Relaxed structures from a DFT study of the gas-phase protolysis MoOF4 + (CH3)3CNH2 → MoO((CH3)3CNH)F3 + HF

They can include metastable forms and fragments. Learned potentials proposed many of the starting structures.

A free molecule (4 C, 3 F, 10 H, 1 Mo, 1 N and 1 O atoms, singlet), relaxed in ωB97X-D3(BJ):
20
pbc="F F F"
Mo -1.576 1.442 -0.909
C 0.458 0.647 1.169
H 0.789 1.593 0.71
H 1.168 0.408 1.973
H -0.528 0.791 1.642
C 0.425 -0.492 0.141
C 1.8 -0.666 -0.513
H 2.551 -0.935 0.246
H 1.776 -1.468 -1.267
H 2.113 0.268 -1.005
C -0.06 -1.791 0.793
H 0.63 -2.095 1.596
H -0.103 -2.608 0.055
H -1.064 -1.654 1.222
N -0.538 -0.122 -0.911
H -0.627 -0.802 -1.658
F -1.836 2.954 0.157
F -0.127 2.476 -1.525
F -2.766 0.702 0.353
O -2.487 1.353 -2.27

The reactants' complex (4 C, 4 F, 11 H, 1 Mo, 1 N and 1 O atoms, singlet), relaxed in ωB97X-D3(BJ):
22
pbc="F F F"
Mo -1.293 -1.038 -2.077
F -0.107 0.093 -2.941
F -2.263 -1.784 -0.686
F -2.56 0.322 -2.152
F 0.156 -2.053 -1.533
O -1.82 -1.948 -3.339
C 0.253 -0.953 1.479
H 1.056 -1.05 2.224
H -0.71 -0.959 2.015
H 0.285 -1.827 0.816
C 0.428 0.347 0.691
C 1.733 0.346 -0.107
H 1.785 -0.515 -0.786
H 1.827 1.266 -0.707
H 2.592 0.302 0.58
C 0.393 1.55 1.643
H 1.218 1.495 2.369
H -0.553 1.581 2.208
H 0.495 2.497 1.088
N -0.707 0.461 -0.275
H -0.632 1.353 -0.76
H -1.577 0.514 0.251
